PBE+D3(BJ) run on SnPt2Se6 [R-3] finished: average DOS within approximately ±0.4 eV of the Fermi level = 0.174 states/eV per atom
r2SCAN meta-GGA run on ScYSi2O7 [C2], neutral silicon vacancy defect (Vac_Si), pure-element reservoirs, 33-atom supercell finished: formation energy = 15.77 eV
DFT (PBE) run on NbMo [Cmmm], (010) surface, d_slab = 9.1 Å finished: electron work function = 4.11 eV
r2SCAN+rVV10 run on Ta4NbMoC6 [Cm] (remark: doubtful: it includes the strain energy of another functional's geometry) finished: ΔE_mix vs. C2/m Ta2MoC3 and C2/m Ta2NbC3 = -3.415 meV per atom
r2SCAN meta-GGA run on InGa3S4 [P3m1], neutral In vacancy, 32-atom cell (remark: doubtful) finished: calculated largest spacing between adjacent energy levels near the Fermi level = 0.288 eV
MACE-MPA-0 (machine-learned potential) run on In4PAs2Sb [R3m], Si substituting for Sb, 1 in 4 finished: energy of substitution = 0.65 eV
DFT (PBE) run on Pt2B [P6_3/mmc], iridium substitutional on platinum (Ir_Pt), 6.25% Ir doping finished: a = 2.921 Å, unit-cell edge length c = 10.49 Å, doped-site bond distance d_avg, averaged over the 3 nearest neighbours = 2.156 Å, change in cell volume per atom = -0.583 %
HSE06 hybrid DFT run on SiO2 (silicon dioxide) [C2], arsenic substitutional on oxygen (As_O) (site 5 of 5), 1 in every 24 substituted finished: calculated occupied-unoccupied gap = 2.578 eV, net spin magnetic moment per cell = 1 μ_B, largest on-site spin moment = 0.409 μ_B
vdW-DF run on periclase (magnesia), (001) surface, d_slab = 4.3 Å finished: VBM depth below vacuum = 5.22 eV; vs experiment: MgO (Fm-3m): ionisation energy = 6.7 eV (MIES)
DFT (PBE) run on MnPd2Li [Fm-3m], neutral Li vacancy, 32-atom cell finished: average DOS within approximately ±0.4 eV of the Fermi level = 0.328 states/eV per atom, spin polarization around the Fermi energy = -8.58 %, largest on-site spin moment = 3.828 μ_B
revPBE run on HfVO4 [Cmmm], (010) surface, 6.7 Å film finished: electron work function = 4.99 eV
DFT (PBEsol) run on ZrVN2 [P-3m1], neutral C interstitial, under -4.5% of biaxial strain in the (0001) plane (on the ordered crystal's own axes), 36-atom cell, from the pure elements finished: formation energy = 4.33 eV